Calculated properties

Calculations on the recoil ejection of NH4 from the surface of aminated monoclinic HfO2(001), with 3.8 bridging NH2 and 3.8 bridging OH per nm², then modified (added HCl: 5.7 per nm²) (kick along the outward normal to the group NH4 as a whole, which has no covalent bonds to the surface and whose N lies 0.54 Å below the highest atom, 1.06 nm² cell at 0 K, one trajectory after a recoil of 1.122 eV, the departing fragment being the kicked atoms with any ligands that hung on them, less any that have broken away) with r2SCAN molecular dynamics (remark: may be off, as the trajectory didn't conserve energy well) yield a peak force opposing the fragment's departure of 0.79 eV/Å and an upward displacement of the departing fragment at the peak retarding force of 3.76 angstrom.
With r2SCAN molecular dynamics, we obtain for the recoil ejection of Cu from the surface of H-modified Cu(111) (1.5 H nm⁻² added to the bare surface) (kick along the outward normal to the Cu atom, which has 9 Cu-Cu and 1 Cu-H bonds to the surface and lies 0.96 Å below the highest atom, 0.66 nm² cell at 0 K, one trajectory after a recoil of 4.851 eV, the departing fragment being the kicked atoms with any ligands that hung on them, less any that have broken away) a peak force opposing the fragment's departure of 1.85 eV/Å and an upward displacement of the departing fragment at the peak retarding force of 2.14 angstrom.
With r2SCAN molecular dynamics, we obtain for the recoil ejection of TiCl from the surface of initially bare TiN(100), then modified (N replaced by 3 Cl: 1.4 per nm²) (kick along the outward normal to the group TiCl as a whole with ligands that it shared with its neighbours, which has 4 Ti-N and 3 Cl-Ti bonds to the surface and whose Ti lies 2.53 Å below the highest atom, 0.71 nm² cell at 0 K, one trajectory after a recoil of 9.946 eV, the departing fragment being the kicked atoms with any ligands that hung on them, less any that have broken away) a peak force opposing the fragment's departure of 3.30 eV/Å and an upward displacement of the departing fragment at the peak retarding force of 0.50 angstrom.
Calculations on the recoil ejection of AlH from the surface of H-modified Al(111) (10.9 H nm⁻² added to the bare surface) (kick along the outward normal to the group AlH as a whole, which has 3 Al-Al and 3 Al-H bonds to the surface and whose Al lies 1.58 Å below the highest atom, 0.83 nm² cell at 0 K, one trajectory after a recoil of 4.123 eV, the departing fragment being the kicked atoms with any ligands that hung on them, less any that have broken away) with r2SCAN molecular dynamics (remark: the fragment may still share charge with the slab where its flight was stopped) yield a peak force opposing the fragment's departure of 3.11 eV/Å and an upward displacement of the departing fragment at the peak retarding force of 1.15 angstrom.
With r2SCAN molecular dynamics, we obtain for the recoil ejection of GeF from the surface of fluorinated rutile GeO2(110), with 5.6 terminal F and 5.6 bridging F per nm² (outward-normal kick to the whole GeF group incl. shared ligands, 4 Ge-O, 1 Ge-F and 1 F-Ge bonds to the surface, Ge 1.96 Å below the highest atom, 1.07 nm² cell, 0 K, one trajectory, 18.0 eV recoil, departing fragment = kicked atoms plus ligands that stayed on them, minus any that broke away) a peak force opposing the fragment's departure of 8.77 eV/Å and an upward displacement of the departing fragment at the peak retarding force of 0.61 angstrom.